AlGa3 [Pm-3m] by PET-OMat-S (machine-learned potential) → mean atomic volume 18 Å³/atom